{"formula": "KBa7V4O16TeI", "sg": "P1, no. 1", "xc": "r2SCAN", "bulk modulus B_0 [GPa]": 36}